When 3C-SiC:As (F-43m, [As] = 1.8×10²¹ cm⁻³, 3.7% of Si sites) (periodic array of neutral dopants, at the undoped r2SCAN lattice, no spin-orbit coupling) is calculated with TASK on r²SCAN geometries (remark: not checked against measurements), the E_F relative to the CB edge (undoped host, equal number of excess electrons, jellium countercharge) is 0.766 eV.

We ran HSE06 on r²SCAN geometries on InGaZnO₄:W (R3m, 11.1% substitution on the Ga site, [W] = 1.4×10²¹ cm⁻³) (crystal with Ga and Zn in separate layers, periodic array of neutral dopants, at the undoped r2SCAN lattice, site symmetry m, no spin-orbit coupling) (remark: not checked against measurements; another form is close in energy, and other methods may prefer it) and found that its penetration of the Fermi level into the conduction band is 1.327 eV.